Calculated properties

Calculations on Ge2Si3 in C2/m (-1.2% biaxial strain in the (001) plane) with GGA-PBEsol yield a longest Si bond length in the first coordination shell of 2.401 angstrom and a lattice strain perpendicular to the (001) planes of 0.871 %. With GGA-PBE, we obtain for Fe9Co7 in Pm-3m (-2.4% uniaxial strain along [110]) (remark: doubtful) a strain energy E_s of 5.695 meV atom⁻¹. Calculations on In3AlGa2N6 in P31m, no. 157 (-1.5% strain applied along the [0001] axis) with GGA-PBE yield a m_e* of 0.11 m0. Measurements on unstrained AlSb (sphalerite, F-43m) find a density of 4.218 g/cm³. With GGA-PBE, we obtain for AlSb in F-43m, no. 216 (biaxially strained by -1.2% in the (001) plane) a calculated density of 4.136 g/cm^3, an average nearest-neighbour interatomic distance of 2.687 angstrom, a shortest center-to-vertex distance in the Al coordination polyhedron of 2.687 angstrom, a longest Al bond length in the first coordination shell of 2.687 angstrom and a lattice strain perpendicular to the (001) planes of 1.118 %. With HSE, we obtain for BVO4 in I-4, no. 82 (P = 6 GPa) a calculated electronic band gap of 4.40 eV. With LAK, we obtain for AlMoGeN in P-6m2 (at 1.5 GPa) a calculated electronic band gap of 0.00 eV. Calculations on Ba2TiSnO6 in Amm2, no. 38 (-1% strain applied along the [001] axis) with GGA-PBE (remark: doubtful) yield a harmonic average of the effective mass of holes over crystal directions of 1.254 m0. Calculations on V2HfTa2C5 in Immm, no. 71 (biaxially strained by -0.8% in the (010) plane) with r²SCAN (remark: doubtful: the k-mesh, or the interpolation on it, may be too coarse) yield a density of states N(E) averaged over approximately E_F ± 0.2 eV of 0.357 states/eV per atom.